Computed values

[rVV10] CaMnReO8 (Cm): enthalpy of mixing ΔH_mix from the P-3m1 end members CaMn2O8 and CaRe2O8 = -1.726 meV atom⁻¹
[HSE06+D3(BJ)] Ca2MnRe3O16 (Cm) (remark: doubtful: it includes the strain energy of another functional's geometry): enthalpy of mixing ΔH_mix from the P-3m1 end members CaMn2O8 and CaRe2O8 = 0.900 meV atom⁻¹